With one-shot HSE06 on r2SCAN+rVV10 orbitals and geometries, we obtain for a T-phase (P42/nmc) ZrO₂ (112) film with 5 layers of metal ions and vacuum on both sides (indexed on a 3.6 × 3.6 × 5.2 Å cell, bare, held to its symmetry) (remark: not checked against measurements) an E(parent bulk) − E(monoclinic P21/c bulk) of 96.6 meV per cation. Calculations on an unsupported (111) nanosheet comprising 4 cationic layers of c-HfO₂ (Fm-3m) (bare, held to its symmetry) with one-shot HSE06 on r2SCAN+rVV10 orbitals and geometries (remark: not checked against measurements) yield an E(parent bulk) − E(monoclinic P21/c bulk) of 238.1 meV per cation.